According to r²SCAN+rVV10 with HSE06 band edges, I41/amd Sn(110) on I-42d AgInSe2(110) (remark: this method failed a lab check: a barrier's change between two metals on one substrate) has an electron barrier of -0.14 eV and a hole barrier of 1.03 eV.

According to r²SCAN+rVV10 with HSE06 band edges, Pm-3m YMg(100) on P63/mmc LiNbO2(0001) (remark: this method failed a lab check: a barrier's change between two metals on one substrate) has an electron barrier of 0.75 eV and a hole barrier of 1.61 eV.

According to r²SCAN with HSE06 band edges, Ba on CdSe(000-1) (remark: this method failed a lab check: a barrier's change between two contacts on one III–V crystal; this method failed a lab check: a barrier's change between two nitrides or other such compounds on Si or Ge) has an electron barrier of -0.78 eV and a hole barrier of 2.19 eV.

At the r²SCAN with HSE06 band edges level, Er3Si5 on Ge(111) (remark: 4f levels left out) shows an electron barrier of 0.25 eV and a hole barrier of 0.41 eV.

According to r²SCAN with HSE06 band edges, NiGa on Cd2SeTe(001) (remark: this method failed a lab check: a barrier's change between two contacts on one III–V crystal; this method failed a lab check: a barrier's change between two nitrides or other such compounds on Si or Ge) has an electron barrier of 0.35 eV and a hole barrier of 0.75 eV.

According to r²SCAN with HSE06 band edges, NiSi2 on Si(111), with interfacial Ga (remark: this method failed its lab check) has an electron barrier of 0.69 eV and a hole barrier of 0.43 eV.

According to r²SCAN with hybrid band edges, a-Ti0.9Nb0.1O1.25N0.53 on top of GaN (remark: a learned potential made the glass; this method failed a lab check: barrier for electrons) has an electron barrier of 0.13 eV.

At the r²SCAN+rVV10 with HSE06 band edges level, Im-3m Mo(110) on Fddd RuAl2(001) (remark: this method failed a lab check: a barrier's change between two metals on one substrate) shows an electron barrier of 0.74 eV and a hole barrier of -0.14 eV.

At the r²SCAN+rVV10 with HSE06 band edges level, Pm-3m ZrRu(110) on Fd-3m Ag2MoO4(110) (remark: this method failed a lab check: a barrier's change between two metals on one substrate) shows an electron barrier of 1.06 eV and a hole barrier of 2.43 eV.

According to r²SCAN with HSE06 band edges, CuZn on InGaP2(001) (remark: this method failed its lab check) has an electron barrier of 0.86 eV and a hole barrier of 0.87 eV.

At the r²SCAN+rVV10 with HSE06 band edges level, Al(111) bonded to MgO(001) shows an electron barrier of 2.64 eV.

According to r²SCAN with HSE06 band edges, Nb3Ga on 3C-SiC(110) (remark: this method failed its lab check) has an electron barrier of 0.16 eV and a hole barrier of 2.06 eV.

At the r²SCAN with HSE06 band edges level, TaN on Ga2AsSb(001) (remark: this method failed a lab check: a barrier's change between two contacts on one III–V crystal; this method failed a lab check: a barrier's change between two nitrides or other such compounds on Si or Ge) shows an electron barrier of 0.39 eV and a hole barrier of 0.02 eV.

At the r²SCAN with hybrid band edges level, a-SiO1.71N0.19 on top of 4H-SiC (remark: a learned potential made the glass; this method failed a lab check: barrier for electrons) shows an electron barrier of 3.139 eV.

At the r²SCAN+rVV10 with HSE06 band edges level, LaMg3(100)/monoclinic HfO2(10-1) (remark: this method failed a lab check: a barrier's change between two metals on one substrate) shows an electron barrier of 1.17 eV and a hole barrier of 4.49 eV.

According to r²SCAN+rVV10 with HSE06 band edges, PrB6(111)/InN(10-10) (remark: this method failed a lab check: a barrier's change between two metals on one substrate; 4f levels left out) has an electron barrier of -0.85 eV and a hole barrier of 1.54 eV.